Calculated properties

r²SCAN predicts that substitutional lanthanum on the yttrium site (20-fold site) in YCuAl2 (C2/m, monoclinic) (1 out of 9) has an average DOS within approximately ±0.4 eV of the Fermi level of 0.496 states/eV per atom.
r²SCAN gives Sr2Au4Ga3Al (C222, orthorhombic) an average DOS within approximately ±0.4 eV of the Fermi level of 0.413 states/eV per atom.